Formula & Space group & Case & Theory & Result \\
\hline
ZnCePO & R3̄m & ε_biax = -0.75% in the (101̄0) plane & mBEEF & net magnetization 0.25 μ_B/atom \\
GeCl₃ & R3̄ & 2 GPa & r²SCAN+D3(BJ) & average volume per atom 25.8 Å^3/atom \\
C₆H₅NO₃ & P2₁/m & 1 GPa & HSE06+D3 & effective mass of electrons 2.21 m₀ \\
AlB₄N₅ & I4̄m2 & ε_biax = -0.5% in the (100) plane & RS-DDH & calculated smallest direct gap 5.704 eV \\